{"compound": "hydroxylated α-Al2O3 (0001) facet with bridge-bonded OH at a surface concentration of 15.3/nm²", "system": "N atom (in a molecule with no bond to the surface; bonded to 2 N; accepting an H bond from O) of intact adsorbed benzotriazole, coverage = 0.73/nm2", "method": "r²SCAN+rVV10", "shortest N–N bond [angstrom]": 1.29, "largest bond length d(N–N) [angstrom]": 1.35, "H-to-acceptor distance in the hydrogen bond received from oxygen [angstrom]": 2.07, "z coordinate relative to the highest non-hydrogen atom of the slab without adsorbate [angstrom]": 2.5}